Calculated properties

| Crystal | Symmetry | System | Theory | Remark | Result | lab value |
|---|---|---|---|---|---|---|
| ordered In₀.₇₅Al₀.₂₅N | P3m1, no. 156 | - | MACE-MPA-0+D3(BJ) (machine-learned potential) | - | volume per atom 14.4 Å3/atom | - |
| Si3C2Ge | P3m1 | - | DFT (r2SCAN) | doubtful: it includes the strain energy of another functional's geometry | E_form 0.19 eV per atom | - |
| orthorhombic Ti₂La₂O₇ | Cmc2₁, no. 36 | +3% biaxial strain in the (001) plane, other dimensions held | DFT (r2SCAN) | - | mean nearest-neighbour distance 2.000 Å; shortest Ti–X distance (X in the first shell) 1.782 Å; largest Ti–ligand distance in the first coordination shell 2.270 Å | - |
| V₄Sc₃HoSi₄ | Pm, no. 6 | - | DFT-PBE | - | E_form -0.55 eV per atom | - |
| Na₉Si₄ | Cmcm, no. 63 | - | DFT (r2SCAN) | - | DOS within ~0.4 eV of EF 0.277 states/eV per atom | - |
| V₃PbO₈ | Cmmm, no. 65 | - | MACE-MPA-0 (machine-learned potential) | - | lowest ω_opt(Γ) (< 0 if imaginary) -134.2 1/cm | - |
| hexagonal GaN | - | +3% biaxial strain in the (0001) plane | DFT (LDA) | - | calculated Eg^dir 1.615 eV | unstrained GaN (hexagonal, P63mc): band gap 3.36 eV (300 K) |
| 2H-WTe₂ | P6₃/mmc, no. 194 | - | r2SCANh | - | calculated Eg^dir 1.457 eV | - |
| SnHfSSe₃ | P3m1, no. 156 | at 1.5 GPa | PET-OMat-S+D3(BJ) (machine-learned potential) | without LO-TO splitting | top zone-centre optical mode 329 1/cm | - |
| TaLi₂AsO₆ | P4/m, no. 83 | on the lattice of Li2TaNbO6 | GW (G0W0@PBE) | - | calculated Eg^dir 2.284 eV | - |
| SnOS | P-4m2 | - | GW (G0W0@PBEsol) | - | calculated bandgap 1.39 eV | - |
| W₂HfN₃ | P3̄m1, no. 164 | at 16 GPa | DFT-PBE | - | calculated bandgap 0.00 eV | - |
| ordered Mo₂Se₀.₇₅Te₀.₂₅ | P3m1, no. 156 | - | DFT-PBE | doubtful: it includes the strain energy of another functional's geometry | E_form 0.27 eV per atom | - |
| Sn₂K | Fd3̄m, no. 227 | - | DFT-PBE | doubtful | DOS within ~0.2 eV of EF 0.957 states/eV per atom | - |
| ordered In₀.₅Al₀.₅P | P4̄m2, no. 115 | - | MACE-MPA-0 (machine-learned potential) | - | volume per atom 23.5 Å3/atom | - |
| orthorhombic perovskite PbBaO₃ | - | +2.4% biaxial strain in the (001) plane | DFT-PBE | doubtful | strain energy per atom 9.155 meV/atom | - |
| Zn₂AsI | P3m1, no. 156 | - | PW91 | - | E_form -0.17 eV per atom | - |
| Zn₄KAsO₃ | P6̄m2, no. 187 | - | DFT-PBE | - | E_form -0.94 eV per atom | - |
| Zn₂EuGe₂ | P4/nmm, no. 129 | - | PBE+U | - | E_form -0.39 eV per atom | - |
| Ta₂Sc₅LuO₁₄ | C2, no. 5 | +3.6% biaxial strain in the (001) plane, other dimensions held | DFT-PBEsol | - | average electron effective mass 1.24 m_e | - |
| Sn₃Sr₂BaO₉ | P4/mmm, no. 123 | -1.6% biaxial strain in the (001) plane | rigid-ion Morse (force field) | - | volume per atom 13.4 Å3/atom | - |
| NbTa₂CN₂ | Ima2, no. 46 | - | PET-OMat-S (machine-learned potential) | - | volume per atom 11.8 Å3/atom | - |
| AlGaInSb₃ | P3m1, no. 156 | - | PET-MAD-S 1.6 (machine-learned potential) | - | lowest ω_opt(Γ) (< 0 if imaginary) 36.12 1/cm | - |
| Au3Ag2Cu2Al2 | P3m1 | at 6 GPa | DFT-PBEsol | - | volume per atom 14.6 Å3/atom | - |